First-principles data

Task: estimate the PBE0-D3(BJ)//ωB97X-D3(BJ) result for the gas-phase dissociative electron attachment e⁻ + ZnMe(NHMe) → ZnMe⁻ + NHMe (remark: not checked against measurements).
Answer: Eth (thermochemical, 0 K) 2.34 eV

Q: What does DFT-r2SCAN give for the Al adatom on Al-terminated L12 Al3Zr(110) (ideal cut, lowest-energy termination) (remark: not checked against measurements)?
A: The Vineyard frequency prefactor, [001] crossing hop is 9.2 THz and the imaginary frequency of the transition state across [001] (absolute value) is 1.8 THz.

Q: What does r2SCAN ΔSCF on r2SCAN+rVV10 geometries give for an S atom (bonded to 3 Ir of the surface) of adsorbed atomic S on Ir(111), with a quarter layer of O in fcc hollows (2×2) (coverage 0.98 per nm²) (remark: not checked against measurements)?
A: The EB(S 2p3/2) + Φ(adsorbate-free surface) − EB(S 2p3/2 of S bonded to 2 H in gas-phase H2S) is -2.54 eV, the initial-state component of the S 2p3/2 XPS chemical shift with respect to S coordinated by 2 H in gaseous H2S, after addition of the adsorbate-free substrate's work function is 2.23 eV and the screening contribution ΔE_scr to the S 2p3/2 XPS shift from S with 2 H nearest neighbours in H2S vapour, after adding the surface's pre-adsorption work function is -4.77 eV.

Task: estimate the r2SCAN with HSE06 band edges result for substitutional arsenic on the hafnium site in ordered Hf0.5Zr0.5O2 (P-1) (an ordered alloy) (remark: the host's gap may be too narrow; this method missed its lab check).
Answer: transition level ε(+/−) measured from the VBM 2.28 eV and transition level ε(+/−) measured down from the CBM 3.10 eV